{"formula": "amorphous InGaZnO₄ with a low mass density of 5.53 g cm⁻³", "case": "O atom (of a hydroxyl; neighbours Ga at 1.89 Å (which has 4 O), In at 2.16 Å (6 O); H at 1.010 Å; 1.01 Å from the defect) at interstitial H (charge -1; as a hydroxyl; nearest metals Ga at 2.3 Å, Zn at 2.6 Å, In at 2.8 Å, In at 2.8 Å and Zn at 2.9 Å)", "xc": "r2SCAN ΔSCF", "remark": "a learned potential made the glass; it may ionize in a larger cell; metals trap two of the electrons, and in HSE06 such forms are almost never as stable as charge +1; includes a lasting rearrangement of the glass; without the cell's charged background, about 0.2 eV higher per unit of positive charge", "O 1s binding energy relative to the average for oxygen in the defect-free film [eV]": 1.25}